DFT (PBEsol) gives TiAl(11$\bar{2}$0) surface (P$\bar{6}$m2) (t$_{film}$ = 10.1 Å) (remark: doubtful: it includes the strain energy of another functional's geometry) a γ$_{surf}$ of 1.7 J/m². DFT (PBEsol) predicts that In$_{3}$P$_{2}$As(010) surface (Imm2) (t$_{film}$ = 12.6 Å) has a γ$_{surf}$ of 0.7 J/m². MACE-MPA-0+D3(BJ) (machine-learned potential) gives the (010) surface of TaNbO5 (P21/m) (9.6 Å film) a γ$_{surf}$ of 0.9 J/m². DFT (PBE) gives ferroelectric orthorhombic ZrO$_{2}$(100) surface (t$_{film}$ = 5.3 Å) (remark: doubtful: it includes the strain energy of another functional's geometry) a γ$_{surf}$ of 1.0 J/m². In the lab, ZrO2 (monoclinic, P21/c) shows a mean surface energy of 2.9 J/m² (surface enthalpy, hydrated surface, averaged over facets, calorimetry on nanoparticles). PET-MAD-S 1.6+D3(BJ) (machine-learned potential) predicts that MgCd$_{2}$O$_{3}$(11$\bar{2}$0) surface (P3m1) (t$_{film}$ = 3.5 Å) has a γ$_{surf}$ of 1.0 J/m². MACE-MPA-0 (machine-learned potential) predicts that the (010) surface of Ti2SiGe (C2/m) (9.1 Å film) has a γ$_{surf}$ of 1.7 J/m². DFT (PBEsol) predicts that Ag(111) surface (t$_{film}$ = 21.5 Å) (remark: doubtful: it includes the strain energy of another functional's geometry) has a γ$_{surf}$ of 1.0 J/m². In the lab, Ag (Fm-3m) shows a mean surface energy of 1.12 J/m² (polycrystal). DFT (PBE) predicts that Hf$_{4}$CN(100) surface (Cmmm) (t$_{film}$ = 3.8 Å) has a γ$_{surf}$ of 2.3 J/m². MACE-MPA-0 (machine-learned potential) gives the (010) surface of Ga (Cmce) (19.1 Å film) a γ$_{surf}$ of 0.6 J/m². In the lab, Ga (Cmce) shows a mean surface energy of 0.77 J/m² (293 K). MACE-MPA-0 (machine-learned potential) gives the (010) surface of GeSi2N4 (P21/m) (7.5 Å film) a γ$_{surf}$ of 2.3 J/m². DFT (PBEsol) gives CrFe$_{2}$(10$\bar{1}$0) surface (P$\bar{3}$m1) (t$_{film}$ = 13.7 Å) a γ$_{surf}$ of 3.3 J/m². SevenNet-0 (machine-learned potential) predicts that Li$_{2}$FCl(11$\bar{2}$0) surface (P3m1) (t$_{film}$ = 14.2 Å) has a γ$_{surf}$ of 0.0 J/m². SevenNet-0+D3(BJ) (machine-learned potential) gives the (100) surface of tetragonal ZrOS (P4/nmm) (7.2 Å film) a γ$_{surf}$ of 1.4 J/m². PET-MAD-S 1.6 (machine-learned potential) predicts that Ta$_{2}$AsP(100) surface (Imm2) (t$_{film}$ = 6.7 Å) has a γ$_{surf}$ of 2.5 J/m². r2SCAN meta-GGA predicts that the (110) surface of InN (F-43m) (5.3 Å film) has a γ$_{surf}$ of 1.6 J/m². PET-OMat-S (machine-learned potential) predicts that the (11-20) surface of Ge3Si2C3 (P3m1) (4.9 Å film) has a γ$_{surf}$ of 1.0 J/m². DFT-LDA gives MoAlB MAB phase(001) surface (t$_{film}$ = 4.6 Å) (remark: doubtful: it includes the strain energy of another functional's geometry) a γ$_{surf}$ of 3.1 J/m². PET-OMat-S (machine-learned potential) predicts that PdNiSi$_{2}$(100) surface (Pmn2$_{1}$) (t$_{film}$ = 8.5 Å) has a γ$_{surf}$ of 1.4 J/m². r2SCAN meta-GGA gives the (11-20) surface of Re3N (P-6m2) (4.2 Å film) a γ$_{surf}$ of 3.8 J/m². DFT-LDA gives MnP-type IrSi(001) surface (Pnma) (t$_{film}$ = 12.6 Å) (remark: doubtful: it includes the strain energy of another functional's geometry) a γ$_{surf}$ of 2.8 J/m². PET-OMat-S (machine-learned potential) predicts that Zr$_{2}$Fe(101) surface (I4/mcm) (t$_{film}$ = 6.3 Å) has a γ$_{surf}$ of 1.6 J/m². DFT (PBE) gives cubic SrSi$_{2}$(001) surface (t$_{film}$ = 4.9 Å) a γ$_{surf}$ of 0.8 J/m². DFT (PBE) gives LaPd$_{2}$Sb$_{2}$(100) surface (P4/nmm) (t$_{film}$ = 4.6 Å) (remark: doubtful: it includes the strain energy of another functional's geometry) a γ$_{surf}$ of 0.6 J/m². DFT (PBE) predicts that MgZnO$_{2}$(010) surface (Cm) (t$_{film}$ = 8.2 Å) (remark: doubtful: it includes the strain energy of another functional's geometry) has a γ$_{surf}$ of 1.2 J/m². PET-OMAD-S (machine-learned potential) gives Li$_{3}$Ga$_{2}$(0001) surface (R$\bar{3}$m) (t$_{film}$ = 13.8 Å) a γ$_{surf}$ of 1.8 J/m². EAM (force field) predicts that TaTiAl$_{8}$(110) surface (P2/m) (t$_{film}$ = 5.1 Å) has a γ$_{surf}$ of 1.1 J/m². SCAN predicts that cotunnite-type CaH$_{2}$(010) surface (t$_{film}$ = 3.5 Å) (remark: doubtful: it includes the strain energy of another functional's geometry) has a γ$_{surf}$ of 0.6 J/m². DFT-LDA predicts that CoNiAl$_{2}$(110) surface (P4/mmm) (t$_{film}$ = 8.2 Å) (remark: doubtful: it includes the strain energy of another functional's geometry) has a γ$_{surf}$ of 2.3 J/m². r2SCAN+D3(BJ) predicts that GaAl(100) surface (Aem2) (t$_{film}$ = 13.7 Å) (remark: doubtful: it includes the strain energy of another functional's geometry) has a γ$_{surf}$ of 1.0 J/m². MACE-MPA-0 (machine-learned potential) gives the (001) surface of orthorhombic NiGe (Pnma) (5.7 Å film) a γ$_{surf}$ of 1.2 J/m². PET-OMat-S (machine-learned potential) predicts that the (10-10) surface of HfZr2CN2 (P-3m1) (8.4 Å film) has a γ$_{surf}$ of 2.5 J/m². DFT (PBEsol) predicts that W$_{2}$Co$_{2}$BP(010) surface (Pmn2$_{1}$) (t$_{film}$ = 17.5 Å) has a γ$_{surf}$ of 3.0 J/m².